DFT results

When Pt2SSe2SnTe3 (Cm, no. 8) is calculated with MS1 (remark: doubtful: it includes the strain energy of another functional's geometry), the ΔH_mix relative to SnPt2SSe5 (Cm) and SnPt2STe5 (Cm) is 33.26 meV per atom.